D03 triiron aluminide, at 2.5 GPa by r²SCAN -> magnetic moment per atom 1.8 μB per atom; vs experiment: Fe3Al (Fm-3m) at ambient pressure: saturation moment per atom = 1.3 μB
hexagonal La2MoN2O2 (P-6m2), at 10 GPa by GGA-PBEsol (remark: doubtful) -> magnetic moment per atom 0.2 μB per atom
hexagonal Fe5Y (P6/mmm) by rev-vdW-DF2 -> magnetic moment per atom 1.5 μB per atom
tetragonal CGeSnV (P-4m2), on the lattice of GeSiCSn by GGA-PBE -> magnetic moment per atom 0.1 μB per atom
rhombohedral AlBiFe2O6 (R3), +1.5% uniaxial strain along [0001], other dimensions held by SCAN -> magnetic moment per atom 0.0 μB per atom
trigonal FeMnNi9Pt (P3m1), -2.4% biaxial strain in the (0001) plane by GGA-PBEsol -> magnetic moment per atom 1.0 μB per atom
monoclinic Au2F8Mn (P2_1/c) by r²SCAN -> magnetic moment per atom 0.0 μB per atom
Rb2K4Mn2O5 (P42/mnm) by r²SCAN -> magnetic moment per atom 0.0 μB per atom
monoclinic As2CrKS7 (C2), +2.4% biaxial strain in the (001) plane by GGA-PBEsol -> magnetic moment per atom 0.3 μB per atom
cubic CoNa3O3 (I-43m), -0.75% uniaxial strain along [001] by GGA-PBE -> magnetic moment per atom 0.6 μB per atom
orthorhombic CoCs2O4Si (Cmc2_1), spins ferromagnetic by LAK -> magnetic moment per atom 0.4 μB per atom
orthorhombic Co2Ni3PdRu2 (Pmm2) by PW91 -> magnetic moment per atom 0.7 μB per atom
MnAlP2S6, sheet by GGA-PBEsol -> magnetic moment per atom 0.4 μB per atom
tetragonal CrCu3F6 (I4/mmm) by r²SCAN -> magnetic moment per atom 0.0 μB per atom
cubic In2IrMn (Fm-3m), at 3 GPa by TPSS -> magnetic moment per atom 1.0 μB per atom
orthorhombic neodymium oxybromide (Cmme), -0.75% uniaxial strain along [100] by PBE0 -> magnetic moment per atom 0.0 μB per atom